PBEsol+DMFT run on orthorhombic titanium vanadium oxide Ti3VO8 (space group Immm) finished: largest paramagnetic-state d-shell local moment at long times = 0.977 Bohr magnetons, maximum instantaneous local moment of a d shell = 1.544 Bohr magnetons